First-principles data

At the r2SCAN level, MgPd₂In₂ intermetallic in P3̄m1, trigonal shows a width of the hyperbolic range of photon energy of 0.00 eV, a chroma C* of 10, a lightness L* of 70, a redness a* of 2, a yellowness b* of -10 and a least plasma energy over polarisations of 6.52 eV.

At the r2SCAN level, SnTe in Pnma shows a width of the hyperbolic range of photon energy of 0.00 eV, a chroma C* of 1, a lightness L* of 84, a redness a* of 0.00, a yellowness b* of 1 and a share of sunlight that a flat surface absorbs of 41 %.

At the r2SCAN level, CaY₂Ga₆ intermetallic in P6/mmm, hexagonal shows a width of the hyperbolic range of photon energy of 0.00 eV, a chroma C* of 11, a lightness L* of 74, a redness a* of 6, a yellowness b* of 9 and a least plasma energy over polarisations of 3.82 eV.

At the r2SCAN level, SrCu intermetallic in P6₃/mmc, hexagonal shows a width of the hyperbolic range of photon energy of 0.00 eV, a chroma C* of 19, a lightness L* of 84, a redness a* of 0.00, a yellowness b* of 19 and a least plasma energy over polarisations of 3.90 eV.

According to r2SCAN, Pd₃Ag₅Cd₈ intermetallic in Pm3̄m, cubic has a width of the hyperbolic range of photon energy of 0.00 eV, a least plasma energy over polarisations of 8.17 eV, a contrast of the reflectance between polarisations at 633 nm of 0 points and a ratio of the second-greatest to the greatest of the three principal plasma energies of 1.

At the r2SCAN level, CsPd2Si2 in I4/mmm shows a width of the hyperbolic range of photon energy of 0.66 eV, a chroma C* of 14, a lightness L* of 76, a redness a* of -11, a yellowness b* of 8 and a least plasma energy over polarisations of 1.61 eV.

According to r2SCAN, the palladium germanide PdGe₂ in Pa3̄, cubic has a width of the hyperbolic range of photon energy of 0.00 eV, a least plasma energy over polarisations of 5.20 eV, a contrast of the reflectance between polarisations at 633 nm of 0 points and a mean ε2 of the transitions between bands from 800 to 2500 nm of 57.2.

At the r2SCAN level, Mo2Ga2C in P63/mmc shows a width of the hyperbolic range of photon energy of 0.26 eV, a chroma C* of 2, a lightness L* of 78, a redness a* of 0.00, a yellowness b* of 1 and a least plasma energy over polarisations of 1.38 eV.

According to r2SCAN+rVV10, In₄Sn intermetallic in R3̄m, rhombohedral has a width of the hyperbolic range of photon energy of 0.00 eV, a chroma C* of 0.00, a lightness L* of 97, a redness a* of 0.00, a yellowness b* of 0.00 and a least plasma energy over polarisations of 8.92 eV.

At the r2SCAN level, ZrMoTc₂ intermetallic in Fm3̄m, cubic shows a width of the hyperbolic range of photon energy of 0.00 eV, a chroma C* of 2, a lightness L* of 85, a redness a* of 2, a yellowness b* of 1 and a least plasma energy over polarisations of 4.10 eV.

According to r2SCAN+rVV10, the palladium indium selenide Pd₂InSe₃ in P3̄m1, trigonal has a width of the hyperbolic range of photon energy of 0.00 eV, a chroma C* of 2, a lightness L* of 79, a redness a* of 0.00, a yellowness b* of -2 and a least plasma energy over polarisations of 2.63 eV.

At the r2SCAN+rVV10 level, Sr₂Au₃Zn intermetallic in Pmm2, orthorhombic shows a width of the hyperbolic range of photon energy of 0.00 eV, a chroma C* of 4, a lightness L* of 75, a redness a* of 0.00, a yellowness b* of -4 and a least plasma energy over polarisations of 3.91 eV.